Calculated properties

When the (110) surface of Al$_2$CuNiRu [I4mm] (slab thickness = 4.2 Å) is calculated with r²SCAN, the mean density of states in a window of roughly ±0.2 eV centred on E$_F$ is 0.804 states/eV per atom.
We ran HSE on the (110) surface of VNi2Zn [P4/mmm] (3.6 Å film) and found that its mean density of states in a window of roughly ±0.2 eV centred on E$_F$ is 0.484 states/eV per atom.